{"compound": "unsupported 7-cation-layer slab model of the brookite TiO2 (001) surface", "system": "clean slab, indexed to a 9.2 × 5.4 × 5.1 Å bulk cell", "method": "r2SCAN+rVV10", "remark": "not checked against measurements; these methods wrongly put other TiO2 phases below rutile", "E − E_bulk(rutile, P42/mnm) [meV per cation]": 296.5, "relative energy of the corresponding bulk phase (bulk rutile, P42/mnm, taken as zero) [meV per cation]": -15.8}